Simulation summary

The Li_Al defect in ordered In₀.₂₅Al₀.₇₅P (space group #215) (an ordered alloy) was studied in DD-RSH-CAM, where its minimum Li–P interatomic distance in charge state +4 equals 2.52 Å, its displacement of Li from the lattice site in charge state +4 equals 2.44 Å, its minimum Li–P interatomic distance in charge state +2 equals 2.51 Å, its displacement of Li from the lattice site in charge state +2 equals 2.52 Å, its minimum Li–P interatomic distance in charge state 0 equals 2.45 Å and its displacement of Li from the lattice site in charge state 0 equals 0.01 Å.